PBEsol+DMFT predicts that Co₃NiAl₄ [Im3̄m] has a highest long-lived on-site d-electron moment in the paramagnetic (PM) phase of 0.248 Bohr magnetons, a largest instantaneous d-shell magnetic moment of 1.330 Bohr magnetons and a quasi-particle mass in units of the bare band mass of 1.490.
PBEsol+DMFT predicts that Hg₂MnZnS₂Se₂ [P1] (+3% biaxial (001) strain at constant perpendicular cell length) has a highest long-lived on-site d-electron moment in the paramagnetic (PM) phase of 4.821 Bohr magnetons and a largest instantaneous d-shell magnetic moment of 4.840 Bohr magnetons.
PBEsol+DMFT predicts that VMo [Cmmm] has a highest long-lived on-site d-electron moment in the paramagnetic (PM) phase of 0.189 Bohr magnetons, a largest instantaneous d-shell magnetic moment of 1.863 Bohr magnetons and a quasi-particle mass in units of the bare band mass of 1.210.
PBEsol+DMFT predicts that MnPbO₃ [R3̄] has a highest long-lived on-site d-electron moment in the paramagnetic (PM) phase of 2.932 Bohr magnetons and a largest instantaneous d-shell magnetic moment of 3.130 Bohr magnetons.